Computed values

| formula | symmetry | case | method | remark | Seebeck coefficient at 300 K (doping 1e+18 per cm³) [μV/K] | Seebeck coefficient at 300 K (doping 1e+19 per cm³) [μV/K] | Seebeck coefficient at 300 K (doping 1e+20 per cm³) [μV/K] | Seebeck coefficient at 300 K (doping 1e+21 per cm³) [μV/K] |
|---|---|---|---|---|---|---|---|---|
| F8 Na3 Ta1 | C2/c, #15 | negative charge carriers (e⁻) | HSE06 + spin-orbit coupling | The electrons are so heavy that they may hop rather than move in bands, which the calculation assumes | -749 | -550 | -353 | -162 |